GeP2S6 (R3); r2SCAN+rVV10; average phonon frequency of the Ge atoms: 155 cm⁻¹; average phonon frequency of the P atoms: 402 cm⁻¹; average phonon frequency of the S atoms: 247 cm⁻¹
perovskite KCoF3; r2SCAN+U; average phonon frequency of the K atoms: 124 cm⁻¹; average phonon frequency of the Co atoms: 232 cm⁻¹; average phonon frequency of the F atoms: 251 cm⁻¹
K2Sn(NH2)6 (R-3); r²SCAN; average phonon frequency of the K atoms: 121 cm⁻¹; average phonon frequency of the Sn atoms: 162 cm⁻¹; average phonon frequency of the N atoms: 467 cm⁻¹; average phonon frequency of the H atoms: 1614 cm⁻¹
Cs2ReCl6 (Fm-3m); r2SCAN+rVV10; average phonon frequency of the Cs atoms: 60 cm⁻¹; average phonon frequency of the Re atoms: 134 cm⁻¹; average phonon frequency of the Cl atoms: 181 cm⁻¹
Na4OI2 (I4/mmm); r²SCAN; average phonon frequency of the Na atoms: 164 cm⁻¹; average phonon frequency of the O atoms: 312 cm⁻¹; average phonon frequency of the I atoms: 63 cm⁻¹
monoclinic Cr3Te4; r2SCAN+rVV10; average phonon frequency of the Cr atoms: 178 cm⁻¹; average phonon frequency of the Te atoms: 108 cm⁻¹
InAlMoO6 (P42nm); r²SCAN; average phonon frequency of the In atoms: 171 cm⁻¹; average phonon frequency of the Al atoms: 382 cm⁻¹; average phonon frequency of the Mo atoms: 271 cm⁻¹; average phonon frequency of the O atoms: 467 cm⁻¹
Ba2In2O5 (C2/m); r²SCAN; average phonon frequency of the Ba atoms: 100 cm⁻¹; average phonon frequency of the In atoms: 170 cm⁻¹; average phonon frequency of the O atoms: 349 cm⁻¹